LAK on r2SCAN geometries predicts that an O atom (bonded to 2 In and 1 Ga; 3.82 Å from the defect) at interstitial H (charge +1; as a hydroxyl; nearest metals Zn at 2.4 Å, Ga at 2.5 Å, Ga at 2.6 Å, In at 2.8 Å and In at 3.0 Å) in a-InGaZnO4 at a low density of 4.75 g/cm³ (remark: such values missed their lab check; a learned potential made the glass; includes a lasting rearrangement of the glass) has a ¹⁷O C_Q of 4.28 MHz.